Within r²SCAN+DMFT on the frontier bands at 600 K, Sr₃Er₂Ru₁₂O₃₆ [P3̄m1] (bands: r2scan, kelvin: 600) (remark: 4f moments left out) is found to have an instantaneous local moment along one axis by DMFT on the frontier bands of 2.93 μB.

pyrochlore Lu₂V₂O₇ [Fd3̄m] (bands: r2scan, kelvin: 600) was studied in r²SCAN+DMFT on the frontier bands at 600 K, where its instantaneous local moment along one axis by DMFT on the frontier bands equals 1 μB.

La₂MgMoO₆ [P2₁/c] (bands: r2scan, kelvin: 600) was studied in r²SCAN+DMFT on the frontier bands at 600 K, where its instantaneous local moment along one axis by DMFT on the frontier bands equals 1.99 μB.

Cu₂Cr₂GeO₆ [C2/m] (bands: r2scan, kelvin: 600) was studied in r²SCAN+DMFT on the frontier bands at 600 K, where its instantaneous local moment along one axis by DMFT on the frontier bands equals 2.98 μB.

Na₂NbSe₃ [P3̄1m] (bands: r2scan, kelvin: 600) was studied in r²SCAN+DMFT on the frontier bands at 600 K, where its instantaneous local moment along one axis by DMFT on the frontier bands equals 1.02 μB.